DFT results

AlBP$_2$ [C2/m, #12], (100)-oriented surface, 5.9 Å thick by PBEsol → mean nearest-neighbor separation 1.999 angstrom, extent of the slab's atomic coordinates along the surface normal 3.545 angstrom, shortest interatomic distance d$_{min}$ 1.878 angstrom